crystal & symmetry & functional & result \\
\hline
tripod kagome Mg$_2$Gd$_3$Sb$_3$O$_{14}$ & - & hybrid DFT (HSE06) & calculated least direct gap 4.81 eV; calculated band gap with spin-orbit coupling 4.60 eV \\
MnLiCs$_2$O$_4$ & Cmc2$_1$ & hybrid DFT (HSE06) & calculated least direct gap 3.75 eV \\